We ran r²SCAN on an ordered alloy with B on 1 of 2 Al sites in AlN (P63mc) (wurtzite structure, neutral AlBN2 cell of symmetry P3m1, B fills whole (0001) planes, in tension along [0001], other stresses relaxed) and found that its deformation energy ΔE at 1% strain in tension is 1.6 meV/atom, its deformation energy ΔE at 2.5% strain in tension is 9.7 meV/atom, its deformation energy ΔE at 5% strain in tension is 38.0 meV/atom, its deformation energy ΔE at 7.5% strain in tension is 82.5 meV/atom, its deformation energy ΔE at 10% strain in tension is 140.2 meV/atom and its deformation energy ΔE at 12.5% strain in tension is 207.0 meV/atom.